{"formula": "wurtzite AlN", "sg": "P63mc", "case": "complex formed by Sc at the Al position and a native N interstitial, charge +1, spin 1, about Cs symmetry, nucleus: Sc with 6 N at 2.02 to 2.55 Å, part of the defect, 2.14 Å from the atom with the most spin", "xc": "DFT-HSE06", "remark": "transition-metal guests' couplings missed their lab check", "principal ⁴⁵Sc hyperfine value (smallest in size) [MHz]": 4.26, "principal ⁴⁵Sc hyperfine value (middle in size) [MHz]": -4.35, "principal ⁴⁵Sc hyperfine value (largest in size) [MHz]": -4.36, "core-polarization part of the isotropic ⁴⁵Sc hyperfine coupling [MHz]": -3.32}
{"formula": "HfO2", "sg": "Pca21", "case": "Sc on Hf's site next to a vacancy of O, charge +2, spin 1/2, on the O site with 3 Hf at a mean 2.10 Å, about C1 symmetry, nucleus: Sc with 6 O at 2.05 to 2.26 Å, part of the defect, 2.26 Å from the atom with the most spin", "xc": "DFT-HSE06", "remark": "transition-metal guests' couplings missed their lab check; the electron may be partly the host's own", "principal ⁴⁵Sc hyperfine value (smallest in size) [MHz]": -6.93, "principal ⁴⁵Sc hyperfine value (middle in size) [MHz]": -9.44, "principal ⁴⁵Sc hyperfine value (largest in size) [MHz]": -10.0, "core-polarization part of the isotropic ⁴⁵Sc hyperfine coupling [MHz]": 1.04}